DFT results

[r²SCAN+rVV10] manganese vanadium tungsten selenide MnVW4Se12 [P-6]: calculated density = 8.02 g/cc, formation energy ΔEcp relative to the most competing phases = 44 meV/atom, E_coh = 4.76 eV/atom
[r²SCAN+rVV10] rubidium tin bromide Rb2SnBr4 [Cmmm]: calculated density = 3.33 g/cc, formation energy ΔEcp relative to the most competing phases = 63 meV/atom, E_coh = 3.05 eV/atom
[r²SCAN+rVV10] tin sesquiselenide [C2/m]: calculated density = 5.58 g/cc, formation energy ΔEcp relative to the most competing phases = 43 meV/atom, E_coh = 3.42 eV/atom, electronic density of states at the Fermi level N(EF) = 0.14 per eV per atom
[r2SCAN] potassium molybdenum oxide KMoO3 [Cmmm]: calculated density = 4.62 g/cc, formation energy ΔEcp relative to the most competing phases = 138 meV/atom, E_coh = 5.09 eV/atom, electronic density of states at the Fermi level N(EF) = 0.14 per eV per atom
[r2SCAN] Sr4O3F2 [R-3m]: calculated density = 4.78 g/cc, formation energy ΔEcp relative to the most competing phases = 46 meV/atom, E_coh = 5.29 eV/atom
[r2SCAN] Ca2PbSnSi2O10 [P-1]: calculated density = 5.11 g/cc, formation energy ΔEcp relative to the most competing phases = 13 meV/atom, E_coh = 5.57 eV/atom
[r2SCAN] CaSm4CdNi2O12 [P-1]: calculated density = 7.26 g/cc, formation energy ΔEcp relative to the most competing phases = 31 meV/atom
[r²SCAN+U+rVV10] Cu15O8 [C2/m]: calculated density = 6.06 g/cc, electronic density of states at the Fermi level N(EF) = 0.382 per eV per atom
[r2SCAN] hafnium zirconium carbide HfZrC [F-43m]: calculated density = 9.19 g/cc, formation energy ΔEcp relative to the most competing phases = 12 meV/atom, E_coh = 7.31 eV/atom, electronic density of states at the Fermi level N(EF) = 0.30 per eV per atom
[r²SCAN+U] Li2Mg9HfW4O24 [R3]: calculated density = 6.02 g/cc, formation energy ΔEcp relative to the most competing phases = 28 meV/atom
[r2SCAN] Mn2AlB [Cmcm]: calculated density = 5.47 g/cc, formation energy ΔEcp relative to the most competing phases = 96 meV/atom, E_coh = 4.35 eV/atom, electronic density of states at the Fermi level N(EF) = 0.47 per eV per atom
[r2SCAN] La2SiO5 [C2/c]: calculated density = 5.19 g/cc, formation energy ΔEcp relative to the most competing phases = 22 meV/atom, E_coh = 6.91 eV/atom
[r2SCAN] Tm8Co3Pt21 intermetallic [I4/mmm]: calculated density = 17.68 g/cc, formation energy ΔEcp relative to the most competing phases = 58 meV/atom, electronic density of states at the Fermi level N(EF) = 0.56 per eV per atom
[r2SCAN] Cs4IrSi22 [P42/mmc]: calculated density = 3.86 g/cc, formation energy ΔEcp relative to the most competing phases = 86 meV/atom, E_coh = 4.20 eV/atom, electronic density of states at the Fermi level N(EF) = 0.18 per eV per atom
[r²SCAN+U] ferrous tungstate [Cmmm]: calculated density = 7.67 g/cc, formation energy ΔEcp relative to the most competing phases = 79 meV/atom [expt.: FeWO4 (ferberite, P2/c): density = 7.51 g/cm³ (natural mineral)]
[r2SCAN] Pd3Cu2Au10 intermetallic [Cm]: calculated density = 16.44 g/cc, formation energy ΔEcp relative to the most competing phases = 31 meV/atom, E_coh = 3.65 eV/atom, electronic density of states at the Fermi level N(EF) = 0.29 per eV per atom
[r2SCAN] Li5Au6Al intermetallic [P2/m]: calculated density = 11.50 g/cc, formation energy ΔEcp relative to the most competing phases = 1 meV/atom, E_coh = 3.21 eV/atom, electronic density of states at the Fermi level N(EF) = 0.25 per eV per atom
[r2SCAN] lithium zinc sulfide Li4Zn3S5 [R3m]: calculated density = 3.13 g/cc, formation energy ΔEcp relative to the most competing phases = 46 meV/atom, E_coh = 3.33 eV/atom
[r2SCAN] Rh7AsP3 [I4/mmm]: calculated density = 8.84 g/cc, formation energy ΔEcp relative to the most competing phases = 39 meV/atom, E_coh = 5.40 eV/atom, electronic density of states at the Fermi level N(EF) = 0.32 per eV per atom
[r2SCAN] calcium zinc germanide Ca3ZnGe3 [C2/m]: calculated density = 4.19 g/cc, formation energy ΔEcp relative to the most competing phases = 29 meV/atom, E_coh = 3.44 eV/atom, electronic density of states at the Fermi level N(EF) = 0.21 per eV per atom
[r2SCAN] barium scandium germanide BaScGe [I4/mmm]: calculated density = 4.63 g/cc, formation energy ΔEcp relative to the most competing phases = 78 meV/atom, E_coh = 3.98 eV/atom, electronic density of states at the Fermi level N(EF) = 0.23 per eV per atom
[r2SCAN] hafnium germanide Hf5Ge3 [P6_3/mcm]: calculated density = 12.20 g/cc, formation energy ΔEcp relative to the most competing phases = 7 meV/atom, E_coh = 6.22 eV/atom, electronic density of states at the Fermi level N(EF) = 0.37 per eV per atom
[r2SCAN] ScTa24As16S16 [Pm]: calculated density = 9.85 g/cc, formation energy ΔEcp relative to the most competing phases = 55 meV/atom, E_coh = 5.96 eV/atom, electronic density of states at the Fermi level N(EF) = 0.24 per eV per atom
[r²SCAN+rVV10] thallium magnesium sulfide Tl2MgS2 [Ibam]: calculated density = 6.18 g/cc, formation energy ΔEcp relative to the most competing phases = 111 meV/atom, E_coh = 3.34 eV/atom
[r2SCAN] LuV30C30H [R-3]: calculated density = 6.11 g/cc, formation energy ΔEcp relative to the most competing phases = 89 meV/atom, E_coh = 6.58 eV/atom, electronic density of states at the Fermi level N(EF) = 0.50 per eV per atom
[r2SCAN] Cu3In3SnBi2 [P3m1]: calculated density = 8.56 g/cc, formation energy ΔEcp relative to the most competing phases = 81 meV/atom, E_coh = 2.94 eV/atom, electronic density of states at the Fermi level N(EF) = 0.37 per eV per atom
[r2SCAN] zinc nickel oxide ZnNi4O6 [Cmcm]: calculated density = 6.55 g/cc, formation energy ΔEcp relative to the most competing phases = 80 meV/atom, E_coh = 4.53 eV/atom, electronic density of states at the Fermi level N(EF) = 0.18 per eV per atom
[r2SCAN] mercury zirconium nitride Hg2Zr8N7 [P-3m1]: calculated density = 8.69 g/cc, formation energy ΔEcp relative to the most competing phases = 15 meV/atom, E_coh = 6.34 eV/atom, electronic density of states at the Fermi level N(EF) = 0.31 per eV per atom
[r2SCAN] lithium tin selenide LiSn4Se8 [R-3m]: calculated density = 5.50 g/cc, formation energy ΔEcp relative to the most competing phases = 22 meV/atom, E_coh = 3.21 eV/atom, electronic density of states at the Fermi level N(EF) = 0.19 per eV per atom
[r2SCAN] yttrium ruthenium silicide YRu2Si2 [I4/mmm]: calculated density = 6.97 g/cc, formation energy ΔEcp relative to the most competing phases = -171 meV/atom, E_coh = 6.18 eV/atom, electronic density of states at the Fermi level N(EF) = 0.42 per eV per atom
[r²SCAN+U] scandium molybdenum oxide Sc3MoO6 [R-3]: calculated density = 4.50 g/cc, formation energy ΔEcp relative to the most competing phases = 18 meV/atom
[r²SCAN+U] SrNd2Co2Si3O12 [I41/acd]: calculated density = 5.39 g/cc, formation energy ΔEcp relative to the most competing phases = 28 meV/atom